First-principles data

Task: estimate the r2SCAN meta-GGA result for Au$_5$PdMg$_4$ (space group C2/m, no. 12).
Answer: states at Fermi level with spin-orbit coupling 0.30 per eV per atom

Task: estimate the r2SCAN+U result for SrCrAsO6 (space group P312).
Answer: electrons per atom (filled shells, Cr 3d) 3.8, band centre from the valence band top (filled shells, Cr 3d) -3.70 eV, electrons per atom (filled shells, As 4s) 0.6, band centre from the valence band top (filled shells, As 4s) -9.25 eV, electrons per atom (filled shells, As 4p) 1.1 and band centre from the valence band top (filled shells, As 4p) -5.68 eV

Task: estimate the r2SCAN meta-GGA result for MoCa$_3$O$_6$ (space group P2$_1$/c, no. 14).
Answer: mean Bader basin volume (Ca) 11.6 Å³, mean Bader basin volume (Mo) 8.3 Å³ and mean Bader basin volume (O) 14.1 Å³

Q: What does r2SCAN meta-GGA give for Zn$_2$Rh$_2$Sr (space group I4/mmm, no. 139)?
A: The states at the Fermi level per eV per atom of its element (Sr 4d) is 0.31, the states at the Fermi level per eV per atom of its element (Rh 4d) is 0.76 and the states at the Fermi level per eV per atom of its element (Zn 3d) is 0.023.